According to DD-RSH-CAM with spin-orbit coupling, Cs2MgBr4 (space group Pnma) has a calculated band gap of 7.37 eV. At the r²SCAN+rVV10 level, CrTiN2 (space group R-3m) shows a formation energy of -1.46 eV per atom.